{"formula": "tetragonal La₂MnRuP₂O₂", "sg": "P-4m2", "xc": "r²SCAN", "D_calc [g/cm³]": 6.30, "E_compound − E_competing phases [meV/atom]": 77, "cohesive energy of the solid [eV/atom]": 5.90, "N(EF) [per eV per atom]": 0.24}
{"formula": "monoclinic SrHfSnS₅", "sg": "C2/m", "xc": "r²SCAN", "D_calc [g/cm³]": 4.85, "cohesive energy of the solid [eV/atom]": 4.75}